sodium peroxide (space group No. 189) / r²SCAN / computed band gap: 2.50 eV
TlAgMg2F6 (space group No. 225) / HSE / computed band gap: 4.00 eV